Simulation summary

Formula; Case; Theory; Remark; Energy relative to the bulk rutile (P42/mnm) phase without strain [meV per cation]; Energy of the equally strained crystal that it was cut from relative to the bulk rutile (P42/mnm) phase without strain [meV per cation]
freestanding anatase-phase (I41/amd) TiO2 nanosheet with (112) faces and 6 cation layers; under +2% biaxial strain, clean surfaces; HSE06 on r2SCAN+rVV10 geometries; "not checked against measurements; these methods wrongly put other TiO2 phases below rutile"; 184.8; -68.3